First-principles data

α-cristobalite SiO2(101) slab terminated by 4.9 single Si–OH groups per nm² of surface, etch step (*CH2)SiF3 + HF(g) → *CH3 + SiF4(g) (HF breaking the last Si-C back bond), 1.63 nm² cell by r2SCAN+rVV10 => highest occupied level of the slab relative to the vacuum level before reaction -8.29 eV, E_LUMO − E_vac of the slab before reaction -1.57 eV, Δμ⊥ per cell (initial surface → TS, outward positive) -0.17 e Å